r2SCAN+rVV10 run on FeGa2Te5 in #51 finished: enthalpy of formation = -0.21 eV per atom
r2SCAN+rVV10 run on ScSbF6 in #132 finished: enthalpy of formation = -3.29 eV per atom
r2SCAN+rVV10 run on TiBi2 in I4/mcm finished: enthalpy of formation = -0.21 eV per atom
PBEsol run on Ca2LuBe2Si3 in #63 finished: enthalpy of formation = -0.43 eV per atom
r2SCAN run on Li3WO4(OH) in #2 finished: enthalpy of formation = -2.18 eV per atom
r2SCAN+rVV10 run on ullmannite-type IrSbSe finished: enthalpy of formation = -0.55 eV per atom
r2SCAN run on fergusonite yttrium niobate finished: enthalpy of formation = -3.46 eV per atom
r2SCAN run on Ru3Rh in #139 finished: enthalpy of formation = 0.09 eV per atom
r2SCANh run on KNaNdTaO5 in #129 finished: enthalpy of formation = -2.98 eV per atom
r2SCAN+rVV10 run on SiB2CS2 in #156 finished: enthalpy of formation = -0.42 eV per atom
r2SCAN run on V4MnFe2 in #139 finished: enthalpy of formation = -0.12 eV per atom
r2SCAN run on Zr2SnSb3 in #115 finished: enthalpy of formation = -0.58 eV per atom
r2SCAN run on Sr2Cu3Co2N3 in #47 finished: enthalpy of formation = -0.24 eV per atom
r2SCAN run on In2Sn3Si2 in Cmc21 finished: enthalpy of formation = 0.17 eV per atom
r2SCAN+rVV10 run on CaLaThB3N6 in P-1 finished: enthalpy of formation = -1.58 eV per atom
r2SCAN run on Ca5Hf3Ge6SiTeO28 in #6 finished: enthalpy of formation = -2.64 eV per atom
r2SCAN run on Na2Hg2O2(O2) in #2 finished: enthalpy of formation = -0.79 eV per atom
r2SCAN run on Zr3C in #160 finished: enthalpy of formation = -0.53 eV per atom
HSE06 run on Na4Mn2Sc3RhO10 in #156 finished: enthalpy of formation = -2.42 eV per atom
r2SCAN run on GaMo3O6 in #166 finished: enthalpy of formation = -1.69 eV per atom
r2SCAN+rVV10 run on Mg3Rh2Sb4 in #9 finished: enthalpy of formation = -0.38 eV per atom
r2SCAN run on Th2V3Tc in #166 finished: enthalpy of formation = 0.03 eV per atom
r2SCAN run on Ba8Sc2Cr4Hf5V2As2O20 in #123 finished: enthalpy of formation = -2.92 eV per atom
r2SCAN run on ZrGe7 in P2/c finished: enthalpy of formation = -0.17 eV per atom
r2SCAN+rVV10 run on Mg3SiPN5 in #1 finished: enthalpy of formation = -1.25 eV per atom
r2SCAN+rVV10 run on nickel(II) selenide in #160 finished: enthalpy of formation = -0.35 eV per atom [measured: NiSe (phase not stated): formation enthalpy -14.7 kcal/mol (precipitated)]
r2SCAN+rVV10 run on Hf2PNS in R-3m finished: enthalpy of formation = -1.70 eV per atom
r2SCAN run on CaGeO2(O2) in #13 finished: enthalpy of formation = -1.88 eV per atom
r2SCAN run on Ti8Cr4InSn3 in #215 finished: enthalpy of formation = -0.25 eV per atom
r2SCAN+U+rVV10 run on W2MoO7 in P1 finished: enthalpy of formation = -2.13 eV per atom
r2SCAN+rVV10 run on Ba3ScInN4 in #52 finished: enthalpy of formation = -0.93 eV per atom
r2SCAN run on Zr2Ta8Mn9 in #139 finished: enthalpy of formation = -0.08 eV per atom